Calculated properties

compound; space group; experiment; method; remark; E_f [eV/atom]
Cu2 S4 Zn1 Zr1; I4̄2m; -; DFT-LDA; -; -0.9
wurtzite GaAs; P63mc; GaAs (F-43m): formation enthalpy -71 kJ/mol (298 K); r²SCAN; -; -0.4
Cu3 Ni2 Rh3; R3̄m; -; GGA-PBE; -; 0.2
La4 O3 S3; P2/m; -; MACE-MPA-0 (machine-learned potential); -; -2.7
Al3 Co4 Hf1; Im3̄m; -; PET-OMat-S (machine-learned potential); -; -0.5
Sn2ZrS6; P-3m1; -; DFT-LDA; -; -1.0
Co1 Ni1 Pt2; Pmm2; -; MACE-MPA-0 (machine-learned potential); -; -0.1
NiGe; P63/mmc; -; DFT-LDA; -; -0.4
NiAs-type MoN; P6₃/mmc; MoN (phase not stated): formation enthalpy -17 kcal/mol, or -0.369 eV/atom; PET-OMat-S (machine-learned potential); -; -0.2
B3 N2 P1; P6̄m2; -; DFT-LDA; -; -0.2
Ge1 In6 N8 Zn1; P3m1; -; DFT-LDA; doubtful: it includes the strain energy of another functional's geometry; -0.3
Al2 Hf1 Mg1 O6; R32; -; GGA-PBE; -; -3.0
Al1 Co1 Ga1; F4̄3m; -; optB86b-vdW; -; -0.3
Co1 Cu1 Sn2 Ta2; P3m1; -; GGA-PBE; doubtful: it includes the strain energy of another functional's geometry; 0.1
Pt1 Se1 Te4 Zn4; P4mm; -; MS2; doubtful: it includes the strain energy of another functional's geometry; 0.0
H8 Nb1 Sb1; C2/m; -; r²SCAN; doubtful: it includes the strain energy of another functional's geometry; 0.6
Ge2 Sn1 Te3; I4/mmm; -; GGA-PBEsol; -; -0.1
Ag1 In1 Se2; I4/mcm; Ag1 In1 Se2 (I-42d): formation enthalpy -241.8 kJ/mol; SCAN; doubtful: it includes the strain energy of another functional's geometry; -0.3
SmCr2Fe4Sb6; Cmcm; -; GGA-PBE; -; 0.0
Cl6 Pb1 Rb2 Sn1; P4/mmm; -; PET-OMat-S+D3(BJ) (machine-learned potential); -; -1.7
SrGaAl2Si; P-3m1; -; PBEsol+D3(BJ); -; -0.2
Nb1 O4 Ti1; I4₁/a; -; SevenNet-0 (machine-learned potential); -; -2.7
O3 Ru1 Sr1; Imma; -; GGA-PBEsol; -; -1.9
xenotime-type ScPO₄; -; -; MACE-MPA-0 (machine-learned potential); -; -3.1
ordered ZnPbAs₁.₅P₀.₅; R3m; -; PET-MAD-S 1.6 (machine-learned potential); -; -0.1
SnPb3Ge4; Pmm2; -; DFT-LDA; doubtful: it includes the strain energy of another functional's geometry; 0.2
Ni3 O12 Pb1 Sn4; Im3̄; -; PBE+U; -; -1.7
Pd3 V1; Pm3̄m; -; SCAN; not the ground state; -0.3
Ag3 Au2 Co3 Sn4; P2/m; -; GGA-PBEsol; doubtful: it includes the strain energy of another functional's geometry; 0.1
ordered TlTa₀.₅Nb₀.₅O₃; P4/mmm; -; MACE-MPA-0+D3(BJ) (machine-learned potential); -; -2.3
Re1 S4 W1; P3̄m1; -; DFT-LDA; doubtful: it includes the strain energy of another functional's geometry; -0.7
Ir1 Mo1 O5; Amm2; -; r²SCAN; -; -1.4